Within r2SCAN, an H2O impurity (one molecule, intact or as two OH) in underdense amorphous InGaZnO4 (5.24 g/cm³) (at a site beside a void where it rests at charge 0 as two hydroxyls, with O bonded to Zn at 2.04 Å, In at 2.15 Å, In at 2.61 Å, and O bonded to Zn at 1.90 Å, Zn at 2.00 Å, Fermi level at the conduction band minimum, against water vapour) (remark: a learned potential made the glass; not checked against measurements, and a related check on crystals missed; without dispersion; one site in one model) is found to have a formation energy (charge 0) of -1.44 eV.
Within optB88-vdW//rev-vdW-DF2, SiH2I/C49-TiSi2(021) (Si-terminated, a < c < b) (remark: the same calculation in rev-vdW-DF2 missed its lab check) is found to have a formation energy (against SiH4(g), HI(g) and H2(g)) of -1.74 eV.
interstitial O in amorphous In-Ga oxide (In:Ga = 1:2) (at a site where it rests at charge 0 as a peroxide ion, with O bonded to Ga at 1.97 Å, Ga at 1.99 Å, and O bonded to Ga at 2.13 Å, In at 2.23 Å, Fermi level at the conduction band minimum, against ½O2) was studied in HISS (remark: a learned potential made the glass; not checked against measurements, and a related check on crystals missed; a single hole may be bound too weakly; one site in one model), where its formation energy (charge -1) equals 0.29 eV.
Within rev-vdW-DF2, OSiO on the silicon-terminated PtSi(011) surface, Miller index referred to axes b < a < c (remark: this method missed its lab check) is found to have a formation energy (against H2O(g), SiH4(g) and H2(g)) of -3.07 eV.